atomic Br adsorbed on bare Mo(110), coverage 0.89 per nm² by r2SCAN+rVV10 (remark: this method missed its lab check) → E_ads (negative for stable adsorption) -4.24 eV, adsorption energy relative to ½ Br₂ -3.07 eV